First-principles data

Formula; Space group; Theory; b-axis hole mass m_h,b [m₀]; Hole effective mass along [001] [m₀]
CuCd(SeO3)2; P21/c; r²SCAN; 7.1; 7.4